DFT results

Within DFT-r2SCAN, chalcopyrite zinc germanium arsenide is found to have a distance to the next valence band of 0.02 eV.

Within r2SCAN+rVV10, BaAl₂Te₂Se₂ in Cccm is found to have a distance to the next valence band of 0.00 eV.

Within r2SCAN+rVV10, BaAuScTe₃ in P2₁/m is found to have a distance to the next valence band of 0.27 eV.

Cs₃Cd₂Cl₄F₃ in Imm2 was studied in r2SCAN+rVV10, where its distance to the next valence band equals 0.03 eV.

Within DFT-r2SCAN, CaCeN₂ in R3̄m is found to have a distance to the next valence band of 0.02 eV.

Within r2SCAN+rVV10, C₁₆H₁₄N₂O in P2₁/m is found to have a distance to the next valence band of 0.45 eV.

CoGeTe in Pbca was studied in DFT-r2SCAN, where its distance to the next valence band equals 0.16 eV.

Zn₄P₆ON₁₂ in I4̄3m was studied in DFT-r2SCAN, where its distance to the next valence band equals 0.00 eV.

Within r2SCAN+rVV10, MgZn₄Te₅ in P3m1 is found to have a distance to the next valence band of 0.00 eV.

Tb₂GeB₂O₈ in Pbcn was studied in DFT-r2SCAN, where its distance to the next valence band equals 0.00 eV.

K₃PaGe₂Te₆ in C2/m was studied in r2SCAN+rVV10, where its distance to the next valence band equals 0.23 eV.

Within r2SCAN+rVV10, C7H3BaNO4 in C2/c is found to have a distance to the next valence band of 0.00 eV.

NaLiZnF₄ in Cmcm was studied in DFT-r2SCAN, where its distance to the next valence band equals 0.00 eV.

RaBrF in P4/nmm was studied in r2SCAN+rVV10, where its distance to the next valence band equals 0.00 eV.

Within r2SCAN+rVV10, Rb₂BaZn₂S₄ in C2/m is found to have a distance to the next valence band of 0.12 eV.

LaYZr₂O₇ in Imma was studied in DFT-r2SCAN, where its distance to the next valence band equals 0.00 eV.